Calculated properties

binary-encounter-Bethe (BEB) theory on G0W0 levels//ωB97X-D3(BJ) gives gaseous AuMe3(PMe3) (name: trimethyl(trimethylphosphine)gold) (remark: not checked against measurements) a σ_ion (total, electron impact, 70 eV) of 31.4 Å², a σ_ion (total, electron impact, 100 eV) of 30.2 Å², a σ_ion (total, electron impact, 200 eV) of 23.6 Å², a σ_ion (total, electron impact, 500 eV) of 13.7 Å² and a σ_ion (total, electron impact, 1000 eV) of 8.27 Å².

r2SCAN-D4//ωB97X-D3(BJ) gives the product complex of the gas-phase ligand exchange TiHCpCl2 + AlH3 → TiH2CpCl + AlH2Cl (spin multiplicity 1) (remark: not checked against measurements) an enthalpy relative to the separated reactants at 298 K of -144.4 kJ/mol.

r2SCAN gives an excess Ir atom in non-crystalline MgSiO3 (+1 charge state, Fermi level at the middle of the gap, averaged over supercells using the most stable site in each) (remark: not checked against measurements; a learned potential made the glass; the glass settled further in some cells) a solution energy referenced to bulk Ir of 4.17 eV and a solution energy relative to an isolated Ir atom of -2.94 eV.

HSE06 on r2SCAN+rVV10 geometries predicts that antipolar orthorhombic (Pbca) HfO2 with Y on 12.5% of the cation sites and compensating vacancies on 3.12% of the O sites, with the dopants clustered on neighbouring sites (Hf28Y4O62 supercell, cell shape and volume relaxed to zero stress) (remark: not checked against measurements) has a HOMO offset relative to the polar orthorhombic Pca2_1 phase, with levels aligned at the anions of -0.03 eV and a conduction band minimum relative to that of the polar Pca21 phase (aligned at the anions) of 0.04 eV.

HSE06 on r2SCAN geometries gives an O atom (bonded to 2 In and 2 Zn at 1.97 to 2.29 Å) in amorphous InGaZnO_x (In/Ga/Zn molar ratio 2/1/3) (melt-quench model no. 4, without defects) (remark: such values missed their lab check; a learned potential made the glass) a ¹⁷O NMR quadrupolar coupling parameter C_Q of 3.28 MHz.

optB86b-vdW on r2SCAN geometries predicts that rhodium impurity atoms dissolved in ZrN (Fm-3m) (rich limits from the elemental reference phases or the onset of spontaneous vacancy formation, neglecting secondary compound phases) (remark: not checked against measurements) has an equilibrium activation energy for diffusion by the interstitial mechanism, relative to its most stable site (Zr-rich limit) of 5.99 eV and an equilibrium activation energy for diffusion by the interstitial mechanism, relative to its most stable site (N-rich limit) of 6.95 eV.

r2SCAN+rVV10 predicts that the band of the twist of GeH2 bonded to Ge and Si (mixed with the wag of GeH2 bonded to Ge and Si; one mode per cell) at the reacting site after the step Ge2H6(g) → Ge2H5* + H* (at the two atoms of one dimer (bare Si and bare Si)) on otherwise H-covered Si(001)-2×1 (2.4 nm² cell) (remark: the product may have lower forms) has a fraction of the band's vibrational character from the assigned motion of 57 %.

PBEsol on HSE06 geometries predicts that the O_N–Y_Al complex in AlN (q = 0, S = 1/2, approximately C1 symmetry) (remark: this charge is never the stable one) has a total spin population on the Al atoms of 0.43 electrons, a total spin population on the N atoms of 0.30 electrons, a total spin population on the O atoms of 0.07 electrons and a total spin population on the Y atoms of 0.19 electrons.

LAK + Landauer transport gives the CsCl-type NiAl Σ3 (111)[1-10] symmetric tilt boundary with Mg replacing Al (GB solute coverage = 1.76 atoms nm⁻²) (remark: the same calculation in r2SCAN missed its lab check on pure metals' clean boundaries; may not be converged) an excess specific resistance relative to the clean boundary of 0.124 fΩ m², an areal resistance of 0.842 fΩ m², an electron reflection coefficient R (mean) of 47.6 % and a specific Landauer conductance (per unit area) of 0.5654 ×10¹⁵ S/m².

r2SCAN predicts that an O atom (bonded to 1 In and 2 Ga; 3.01 Å from the defect) at an O vacancy (charge 0; the missing O was bonded to 3 Ga; nearest metals Ga at 1.5 Å, Ga at 1.6 Å, Ga at 2.4 Å, In at 3.4 Å and Ga at 3.4 Å) in amorphous In-Ga-O with In:Ga = 1:1 (remark: such values missed their lab check; a learned potential made the glass) has a ¹⁷O NMR quadrupolar coupling parameter C_Q of 5.48 MHz and a quadrupolar asymmetry of 0.23.

r2SCAN+rVV10 predicts that a shorted capacitor of wurtzite Al0.67Sc0.33N (0001) between Pt(111) electrodes (8 cation planes thick, ordered alloy with zigzag chains of the rarer cation, fcc Pt strained to fit the film, abrupt single-domain model, with 1 N removed and 1 O added for each outermost cation at its top interface, polarized toward the top interface) (remark: the same calculation in HSE06 missed its lab check; a band edge is near the Fermi level in r2SCAN+rVV10, so carriers may spill into the film) has an electron barrier height for polarization directed away from the interface of 1.57 eV, an EC − EF at the interface that the polarisation points towards of -0.11 eV, a depth of the valence-band maximum below the electrode Fermi level (P away from the interface) of 1.26 eV and a hole barrier Φh at the interface with positive bound polarization charge of 2.94 eV.

r2SCAN gives a Ga dangling bond (backed by three N) with added F near the interface of SiO2 on GaN(1-100) (0.6 Å into the GaN from interface 1) (remark: one site in one model; shallow levels aren't counted; a lower structure may be missing) a q (E_VBM ≤ EF ≤ E_CBM, GaN) of 0.00 e.

HSE06 gives Ga-site Mg near the a-HfO2/a-InGa3Zn2O8 interface (at a depth of 0.5 Å in amorphous InGa3Zn2O8 from interface 2, 4-fold coordinated by O) (remark: one site in one model) a total spin magnetization in charge state +1 of 0.00 μB, a length of the shortest bond formed by the Mg atom, with O, charge state +1 of 2.019 Å and a q_IAO(Mg), charge state +1 of 1.66 e.

rev-vdW-DF2 gives an ordered monolayer of the phosphonic acid C6H6F9O3P (R-PO(OH)2 → RPO3H* + ½ H2, R = 1H,1H,2H,2H-perfluorohexyl) on bare Cu(100) (2.25 molecules per nm², 1 per cell) (remark: this kind of calculation missed its lab check; such tilts were far too large) a tilt angle of the tails relative to the surface normal of 56 degrees.

r2SCAN predicts that a Si dangling bond (backed by two Si and one O) with P in place of the Si near the interface of HfSiO4 on Si(001) (0.7 Å into the Si from interface 1, the upper (001) face of Si against HfSiO4) (remark: one site in one model; not checked against measurements) has a passivation reaction energy (negative if exothermic) exchanging atoms with black P and Si (Fermi level at mid-gap of Si) of -0.42 eV.

r2SCAN+rVV10 on rescaled rev-vdW-DF2 geometries gives Pd in place of one Si atom 3.1 Å below the Ni-terminated δ-Ni2Si(100) surface (axes b < a < c) (remark: the same calculation in rev-vdW-DF2 missed its lab check on pure metals; a whole plane shifted sideways, so it may depend on the slab's size) an energy of segregation from the corresponding site 3.5 Å deep to this site (negative if favorable) of 0.04 eV.

r2SCAN ΔSCF on r2SCAN+rVV10 geometries gives a surface O atom (bonded to Ir, and to Mo of the adsorbate; 0.8 Å above the adsorbate-free surface's top heavy atom) beside intact adsorbed MoCl5 on p(2×2)-O/Ir(111) (0.25 ML, fcc hollow) (adsorbed at an areal density of 0.98/nm²) (remark: its lab check passed, but had no case like this; may be in another magnetic state; at best metastable, as a reacted form is lower; a bond of the surface opens) a binding energy of the O 1s photoemission line (zero at the Fermi level, calibrated using one measured line) of 530.03 eV.

ωB97X-D3(BJ) predicts that the reactant complex of the gas-phase protolysis ScBr2F + HF → ScBrF2 + HBr (singlet) has an entropy change from the isolated reactants at 298 K and 1 bar of -123.3 J/(mol K) and a Hirshfeld fragment charge (first reactant) of -0.13 e.

r2SCAN gives In at the (11-21)[1-100] symmetric tilt grain boundary in hcp Ru (substituting on the most compressed Ru site, one solute atom per 0.84 nm²) (remark: this method missed its lab check) a segregation energy relative to a substitutional site in bulk Ru (negative = favorable segregation) of -0.20 eV.

HSE06 on r2SCAN+rVV10 geometries gives Sn-substituted Pca2₁ ZrO2, 6.25% of cation sites (Zr30Sn2O64 SQS supercell, one configuration, matched to the polar phase's (001) plane at 0% biaxial strain, own lowest-energy orientation) (remark: not checked against measurements) a computed band-gap energy (counting any defect levels) of 5.3 eV.

PBE0-D3(BJ) on r2SCAN+rVV10 geometries gives the reaction Ta-O + HBr → Ta-Br + H-O of one molecule with one Ta-O bond in amorphous Ta2O5 (mean over 3 typical bonds) (remark: the same calculation in r2SCAN+rVV10 missed its lab check on reaction energies; a learned potential made the glass; the search is unsure in glasses with a metal; many such bonds gave no path; at some sites the attacked bond doesn't fully break; at some sites the search may have missed a lower form; at some sites it includes a lasting rearrangement of the glass) an energy of the product minus that of the free molecule plus the empty glass of 1.68 eV.

r2SCAN predicts that a Zn atom (bonded to 5 O; 3.91 Å from the defect) at an O vacancy with one H 4.0 Å away (charge -1; as H on metal; the missing O was bonded to 2 Ga and 2 Zn; the metals nearest to the vacant site are Ga at 1.3 Å, Zn at 1.8 Å, Zn at 2.0 Å, Zn at 3.1 Å and Ga at 3.6 Å) in amorphous InGaZnO_x (In/Ga/Zn molar ratio 1/3/6) (remark: not checked against measurements; a learned potential made the glass; metals trap two of the electrons, and in HSE06 such forms are almost never as stable as charge +1; includes a lasting rearrangement of the glass; without the cell's charged background, about 0.2 eV higher per unit of positive charge; with the core hole its sign may differ) has a Zn 1s BE shift (initial state only) vs. mean Zn BE of the defect-free film of -0.13 eV and an initial-state zinc 1s core-electron binding energy minus that of the same atom without the defect of -0.08 eV.

HSE06 on r2SCAN geometries gives a Ga atom (neighbours O at 1.83, 1.85 and 1.87 Å; H at 1.55 Å; nearest metal Ga at 3.08 Å; 1.55 Å from the defect) at an O vacancy holding one H (charge -1; as H on metal; the missing O was bonded to 3 Ga and 1 Zn; nearest metals Ga at 1.6 Å, Ga at 1.7 Å, Ga at 2.3 Å, Zn at 2.6 Å and Ga at 3.4 Å) in amorphous Ga-Zn-O with Ga:Zn = 5:1 (remark: such values missed their lab check; a learned potential made the glass; metals trap two of the electrons) a gallium-71 quadrupolar coupling C_Q of -22.7 MHz and a quadrupolar asymmetry of 0.41.

LC-ωPBE-D3(BJ)/SMD//B3LYP-D4 gives OH⁻ attack on the Si-O bond of SiH3-OH in water (3 additional explicit H₂O, etchant at 1 mol L⁻¹, associative reaction path) (remark: this method missed its lab check) a Gibbs free energy barrier at 25 °C (largest rise from the reactants or any preceding minimum) of 50.6 kJ/mol and a log10 k (Eyring, per bond, k in s⁻¹, 25 °C, 1 M etchant) of 3.9.

rev-vdW-DF2 predicts that the band of the bend of GeH bonded to three Si (2 modes per cell) at the reacting site after the step O-H* + MoO2Cl2 → O-MoO2Cl* + HCl on Si0.5Ge0.5(100), with OH on each dimer's Si and H on its Ge, on alternate sides of the row (1.2 nm² cell) (remark: not checked against measurements; one random arrangement of the alloy; the product may have lower forms) has an IR intensity per cell with the field normal to the surface of 0.3 km/mol.

ωB97M-V/C-PCM//B3LYP-D4 predicts that the aqueous cleavage of the Si-O bond of Si(CH3)2-O in the ring Si(CH3)2O(SiH2O)3 (a cluster model of a low-k organosilicate) by HF with H3O⁺ (3 additional explicit water molecules, 1 M preassociated etchant, direct pathway without adduct formation) (remark: this method missed its lab check) has a ΔG of the reactant complex vs. separated reactants (25 °C) of 39.4 kJ/mol, a Gibbs free energy of the transition state (Si–F formation, Si–O cleavage, 3 H transfers) relative to the separated reactants at 25 °C of 97.0 kJ/mol and a relative free energy of the product complex (PC) at 25 °C, with the sum of the isolated reactants set to zero of 16.7 kJ/mol.

r2SCAN+rVV10 gives a gain peak (mostly the O-H stretch of weakly hydrogen-bonded OH bonded to Si) in the infrared difference spectrum (after less before, reacting groups only, field normal to the surface, 20 cm-1 line width) of the step O-H* + HfCl4 → O-HfCl3* + HCl on α-quartz SiO2(0001) covered with geminal silanols at a density of 9.7 nm⁻² (1.4 nm² surface cell) (remark: such values missed their lab check in r2SCAN+rVV10; the product may have lower forms) a wave number (harmonic) of 3738 cm-1.

r2SCAN gives layered hexagonal (held flat) GaN with Mg on 8.33% of the cation sites and Ta on 4.17% of the cation sites (stress-free, one quasi-random Ga42Mg4Ta2N48 cell) (remark: not checked against measurements) an a lattice parameter of 3.336 Å and a unit-cell edge c of 4.699 Å.

HSE06-D3(BJ)//r2SCAN+rVV10 predicts that the reaction GeH3C4H9(g) → GeH2C4H9* + H* (dissociative adsorption) at the two atoms of one dimer (bare Ge and bare Ge) on otherwise H-saturated Ge(001)(2×1) (2.56 nm² supercell) (remark: not checked against measurements) has an adsorption energy prior to reaction, negative for binding of -0.73 eV and a reaction energy ΔE, separated reactants → product of -2.17 eV.

r2SCAN+rVV10 on r2SCAN geometries gives cleavage on the (110) plane of BP (F-43m) (cut between atomic planes 1.60 Å apart, with B and P outermost on both sides) (remark: not checked against measurements) a work of cleavage into two relaxed (1×1) surfaces of 4.59 J/m², an unrelaxed cleavage energy (total for both faces) of 6.43 J/m² and a maximum traction under rigid separation (estimated at the r2SCAN peak-traction opening) of 46.4 GPa.

BEEF-vdW on rescaled rev-vdW-DF2 geometries predicts that Mg in place of one Zr atom 4.6 Å below the Si-terminated ZrSi2(021) surface (axes c < a < b) (remark: the same calculation in rev-vdW-DF2 missed its lab check on pure metals) has an E_f(Mg_Zr) with respect to solid Mg and Zr of 3.09 eV.

r2SCAN predicts that an O atom (bonded to 2 In and 1 Zn; 3.98 Å from the defect) at interstitial H (charge -1; as a hydroxyl; nearest metals In at 2.4 Å, In at 2.7 Å, In at 2.7 Å, In at 3.3 Å and In at 3.4 Å) in amorphous In-Zn-O with In:Zn = 2:1 (remark: such values missed their lab check; a learned potential made the glass; it may ionize in a larger cell; metals trap two of the electrons, and in HSE06 such forms are almost never as stable as charge +1) has a ¹⁷O NMR quadrupolar coupling parameter C_Q of 4.66 MHz and a quadrupolar asymmetry of 0.40.